According to HSE, KIBr [C2/m] (remark: doubtful: it includes the strain energy of another functional's geometry) has an excess enthalpy over a mechanical mixture of C2/m KBr2 and C2/m KI2 of -45.80 meV atom⁻¹.

At the r²SCAN level, a (11-20) film of La1 Si2 Sr1 Zn2 (thickness: approx. 8 Å, indexing: ordered cell, substitution: Gd for outermost La) shows a spin polarisation of the electronic states near the Fermi level of 34.48 % and a highest spin moment of any atom of 7.210 μB.